Simulation summary

Task: estimate the DFT-HSE06 result for As1 S1 Se2 Tl3 [#8] (remark: doubtful: it includes the strain energy of another functional's geometry).
Answer: ΔH_mix relative to Tl3AsS3 (R3m) and Tl3AsSe3 (R3m) 0.142 meV per atom